DFT results

Calculations on the (0001) facet of t-Te (slab thickness = 4.0 Å) with DFT-PBE yield a surface energy of 0.38 J/m2.
Calculations on a neutral vacancy on the P sublattice in wurtzite AlP (36-site supercell, μ_Al at the Al-rich limit) with DFT-PBE (remark: doubtful: it includes the strain energy of another functional's geometry) yield a formation energy of 2.73 eV.
With HSE06@PBE, we obtain for chalcopyrite AgInS2 (I-42d) a calculated band gap of 1.38 eV. In the lab, it shows a band gap of 1.9 eV (chalcopyrite).
Calculations on Ge substituting for Ga in GaAlO3 (R3c) (1 in 8) with DFT-PBEsol yield a lattice constant a of 4.912 Å, a lattice constant c of 13.23 Å, a mean distance from the doped site to its 6 nearest neighbours of 2.073 Å and a change in volume per atom of 1.066 %.